Calculated properties

rutile TiO2 with 2 Al for Ti and 1 O vacancy in 16 formula units, lowest arrangement found, (101) film clamped to the lattice of MoO2, space group P1 by DFT (LDA) (remark: not checked against measurements; the rutile cell can't hold a distortion that may lower it; for one orientation of the dopants) -> energy cost of straining the stress-free cell 113.9 meV per formula unit, average biaxial stress (+ tensile, − compressive) 11.7 GPa, in-plane epitaxial strain applied through basal lattice constant a (positive for tension) 6.13 %, in-plane strain imposed via lattice parameter c (positive = tensile) -5.30 %
rutile-type TiO₂ with 1 Ge substituted for Ti per 8 formula units, pseudomorphic (101) layer on RuO₂, P1̄ symmetry by r2SCAN+rVV10 (remark: not checked against measurements) -> energy cost of straining the stress-free cell 8.1 meV per formula unit, average biaxial stress (+ tensile, − compressive) -3.4 GPa, in-plane epitaxial strain applied through basal lattice constant a (positive for tension) -2.15 %, in-plane strain imposed via lattice parameter c (positive = tensile) 5.48 %
Ca₃Hf₂O₇ in the Ruddlesden-Popper structure, (001) film at +2% biaxial strain, space group Cmc21 by DFT-PBEsol (remark: not checked against measurements) -> energy cost of straining the stress-free cell 133.3 meV per formula unit, average biaxial stress (+ tensile, − compressive) 5.4 GPa
perovskite-phase LaScO₃, (111)-oriented film under +2% biaxial strain, space group P21/c by r2SCAN+rVV10 (remark: not checked against measurements) -> energy cost of straining the stress-free cell 38.2 meV per formula unit, average biaxial stress (+ tensile, − compressive) 4.9 GPa
rutile TiO2 with 2 Al for Ti and 1 O vacancy in 16 formula units, lowest arrangement found, (101) film at +1% biaxial strain, space group P1 by DFT (LDA) (remark: not checked against measurements; the rutile cell can't hold a distortion that may lower it; for one orientation of the dopants) -> energy cost of straining the stress-free cell 6.6 meV per formula unit, average biaxial stress (+ tensile, − compressive) 3.4 GPa
perovskite cell of 4 SrTiO₃ units with co-substitution of 1 Sr by La and 1 Ti by Al, lowest-energy config. found, fully strained (110) epi film on SrRuO₃, SG P1 by r2SCAN+rVV10 (remark: not checked against measurements; for one orientation of the dopants; its symmetry isn't settled) -> energy cost of straining the stress-free cell 15.3 meV per formula unit, average biaxial stress (+ tensile, − compressive) 3.8 GPa, biaxial strain ε (ε > 0 for tension) 1.15 %
rutile TiO₂ with 2 Ti replaced by Al and 1 oxygen vacancy in a supercell of 8 formula units, lowest arrangement found, (110) film strained 50% of the way to the lattice of SnO2, space group Cm by DFT (LDA) (remark: not checked against measurements) -> energy cost of straining the stress-free cell 103.4 meV per formula unit, average biaxial stress (+ tensile, − compressive) 13.4 GPa, in-plane epitaxial strain applied through basal lattice constant a (positive for tension) 2.45 %, in-plane strain imposed via lattice parameter c (positive = tensile) 4.52 %
perovskite-type SrTiO₃ in which zirconium replaces 1 of the titanium atoms in 4 formula units, fully strained epitaxial (001) film on SrRuO₃, P1 phase by DFT (LDA) (remark: not checked against measurements; functionals give different space groups; for one orientation of the dopants) -> energy cost of straining the stress-free cell 2.2 meV per formula unit, average biaxial stress (+ tensile, − compressive) -1.3 GPa, biaxial strain ε (ε > 0 for tension) -1.12 %